a-GaZnO (Ga:Zn = 2:1), Ga atom (bonded to 5 O at 1.86 to 2.09 Å), defect-free, melt-quenched sample 3
functional: r2SCAN with semicore states
remark: such values missed their lab check; a learned potential made the glass
⁷¹Ga quadrupole coupling constant (C_Q): -12.4 MHz